crystal & symmetry & theory & result \\
\hline
MgCo2O3 & Cmc21 & r²SCAN+U & net moment 0.00 μB per atom \\
triclinic calcium carbonate & #2 & DD-r²SCANH & excess of the least direct gap over the band gap by DD-r2SCANH 0.22 eV \\
AgNOF4 & P21/c & DFT (r2SCAN) & energy of formation -0.94 eV per atom \\
tetragonal MoZrN & #129 & DFT (r2SCAN) & net moment 0.00 μB per atom \\